Calculations on BaSi6 (space group Cmcm) with DFT (LDA) yield a density of electronic states g(E) within roughly 0.4 eV on either side of the Fermi level of 0.306 states/eV per atom.
Calculations on WMoN2 (space group Cc) (+1.5% biaxial strain in the (010) plane, other dimensions held) with DFT-PBEsol yield a density of electronic states g(E) within roughly 0.4 eV on either side of the Fermi level of 0.404 states/eV per atom, a strain-induced change in total energy of 12.28 meV/atom and an average in-plane stress (tensile positive) of 13.13 GPa.
Calculations on AlC₂Ta₃ (space group P6₃/mmc, hexagonal) (+1% uniaxial deformation along [11̄00]) with DFT-PBE yield a density of electronic states g(E) within roughly 0.4 eV on either side of the Fermi level of 0.216 states/eV per atom, a strain-induced change in total energy of 1.643 meV/atom and an axial stress under uniaxial loading (tensile positive) of 3.791 GPa.
Calculations on Fe2Sb (space group P4/nmm) with rSCAN (remark: not the ground state) yield a density of electronic states g(E) within roughly 0.4 eV on either side of the Fermi level of 0.788 states/eV per atom and a maximum spin magnetic moment on a single atom of 2.795 Bohr magnetons.
Calculations on rutile O₂V (space group P4₂/mnm, tetragonal) (P21/c symmetry prior to optimization) with MS2 yield a density of electronic states g(E) within roughly 0.4 eV on either side of the Fermi level of 0.369 states/eV per atom, a DOS spin polarization near E_F of 99.44 % and a maximum spin magnetic moment on a single atom of 1.108 Bohr magnetons.
Calculations on Ga₄Hg₄SSe₇ (space group P3m1, trigonal) (at 2 GPa) with DFT-r2SCAN yield a density of electronic states g(E) within roughly 0.4 eV on either side of the Fermi level of 0.466 states/eV per atom.
With DFT-PBE, we obtain for RuMo3Si8 (space group Cmmm) (-2% uniaxial strain along [010]) a density of electronic states g(E) within roughly 0.4 eV on either side of the Fermi level of 0.312 states/eV per atom.
Calculations on GeNb₂O₈Ta (space group Pmm2, orthorhombic) (at 4 GPa) with DFT-PBE yield a density of electronic states g(E) within roughly 0.4 eV on either side of the Fermi level of 0.363 states/eV per atom.
With DFT-r2SCAN, we obtain for Nb₂O₈VW (space group Pm, monoclinic) (+3% uniaxial deformation along [100]) a density of electronic states g(E) within roughly 0.4 eV on either side of the Fermi level of 0.367 states/eV per atom, a DOS spin polarization near E_F of 30.49 % and a maximum spin magnetic moment on a single atom of 1.422 Bohr magnetons.
With DFT (LDA), we obtain for MoSe₄Sn (space group P3̄m1, trigonal) (at 1 GPa) a density of electronic states g(E) within roughly 0.4 eV on either side of the Fermi level of 0.298 states/eV per atom.
Calculations on NbSSe (space group P6̄m2, hexagonal) with DFT-r2SCAN (remark: doubtful) yield a density of electronic states g(E) within roughly 0.4 eV on either side of the Fermi level of 0.676 states/eV per atom.
With DFT-PBEsol, we obtain for Mg₁₄SbSn (space group Amm2, orthorhombic) ((001) plane strained biaxially by -1.2%) a density of electronic states g(E) within roughly 0.4 eV on either side of the Fermi level of 0.425 states/eV per atom and an average in-plane stress (tensile positive) of -1.121 GPa.